crystal; system; theory; remark; result
adlayer of Cp on Ru/Si-terminated CsCl-type RuSi(110); surface cell area 0.97 nm²; optB88-vdW//rev-vdW-DF2; not checked against measurements; "mean energy of formation per adsorbate from CH4(g) and H2(g) at 1.0 per nm² 5.18 eV; mean energy of formation per adsorbate from CH4(g) and H2(g) at 2.1 per nm² 5.14 eV; mean energy of formation per adsorbate from CH4(g) and H2(g) at 3.1 per nm² 5.36 eV; mean energy of formation per adsorbate from CH4(g) and H2(g) at 4.1 per nm² 5.47 eV"
adsorbed BH on the (10-15) surface of ruthenium; surface cell area 1.35 nm²; RPBE//rev-vdW-DF2; lies above a mixture of thinner and denser layers in rev-vdW-DF2; mean energy of formation per adsorbate from BH3(g) and H2(g) at 8.9 per nm² -1.63 eV
an adlayer of CN on Al-terminated Al3Ti(110); 1.4 nm² cell; rev-vdW-DF2; "not checked against measurements; the surface itself rearranges; may be far too high, as forms that rebuild the surface were set aside"; "average formation energy ΔE_form per adsorbed species at 7.1 adsorbates/nm², with gaseous CH4, NH3 and H2 as references 1.99 eV; average formation energy ΔE_form per adsorbed species at 8.6 adsorbates/nm², with gaseous CH4, NH3 and H2 as references 2.10 eV"
NH/CoSi2(110), Co/Si-terminated surface; surface cell area 1.21 nm²; optB88-vdW//rev-vdW-DF2; not checked against measurements; "mean energy of formation per adsorbate from NH3(g) and H2(g) at 0.8 per nm² -0.75 eV; mean energy of formation per adsorbate from NH3(g) and H2(g) at 2.5 per nm² -0.78 eV; mean energy of formation per adsorbate from NH3(g) and H2(g) at 4.9 per nm² -0.72 eV"
adlayer of acac on Al-terminated RuAl(100); 1.07 nm² cell, acac: acetylacetonate; RPBE//rev-vdW-DF2; "not checked against measurements; lies above a mixture of thinner and denser layers in rev-vdW-DF2"; average formation energy ΔE_form per adsorbed species at 1.9 adsorbates/nm², with gaseous CH4, H2O and H2 as references 4.67 eV
Cp/Al3Sc(111) (Al/Sc-terminated); surface cell area 1.16 nm²; rev-vdW-DF2; "not checked against measurements; the surface itself rearranges"; mean energy of formation per adsorbate from CH4(g) and H2(g) at 3.4 per nm² 4.62 eV
N/θ-CuAl2(001) adlayer system with atomic N on the Al termination; surface cell area 1.46 nm²; r2SCAN+rVV10//rev-vdW-DF2; "not checked against measurements; the surface itself rearranges"; "ΔEf per adsorbate at 10.9 nm^-2 vs. N2(g), mean -1.89 eV; ΔEf per adsorbate at 13.7 nm^-2 vs. N2(g), mean -1.64 eV"
IrSi(011) (axes b < a < c), Si-terminated, with an atomic H adlayer; surface cell area 1.57 nm²; rev-vdW-DF2; "not checked against measurements; the thin slab's top layer has slid"; ΔEf per adsorbate at 15.3 nm^-2 vs. H2(g), mean -0.41 eV
Ni adlayer on the mixed Al/Ni-terminated NiAl(110) surface; surface cell area 0.94 nm²; r2SCAN+rVV10//rev-vdW-DF2; "not checked against measurements; may include the slab's own magnetism; the program warned about an electronic state"; E_f per adsorbate at 22.4 nm⁻² (average, referenced to bulk Ni) 0.34 eV
adsorbed HCOO on the (111) surface of molybdenum; surface cell area 1.2 nm²; rev-vdW-DF2; lies above a mixture of thinner and denser layers in rev-vdW-DF2; average formation energy ΔE_form per adsorbed species at 10.0 adsorbates/nm², with gaseous H2O, CH4 and H2 as references 0.74 eV
atomic P adlayer on the Mo/Si-terminated (110) surface of tetragonal MoSi2; surface cell area 1.25 nm²; optB88-vdW//rev-vdW-DF2; not checked against measurements; "mean energy of formation per adsorbate from PH3(g) and H2(g) at 0.8 per nm² -1.68 eV; mean energy of formation per adsorbate from PH3(g) and H2(g) at 2.4 per nm² -1.53 eV; mean energy of formation per adsorbate from PH3(g) and H2(g) at 5.6 per nm² -1.26 eV; mean energy of formation per adsorbate from PH3(g) and H2(g) at 8.0 per nm² -0.97 eV; mean energy of formation per adsorbate from PH3(g) and H2(g) at 11.2 per nm² -0.76 eV; mean energy of formation per adsorbate from PH3(g) and H2(g) at 13.6 per nm² -0.59 eV"
an adlayer of atomic Br on Si-terminated tetragonal WSi2(112); 1.24 nm² cell; optB88-vdW//rev-vdW-DF2; "not checked against measurements; the surface itself rearranges; may be far too high, as forms that rebuild the surface were set aside"; ΔEf per adsorbate at 10.5 nm^-2 vs. Br2(g), mean -1.24 eV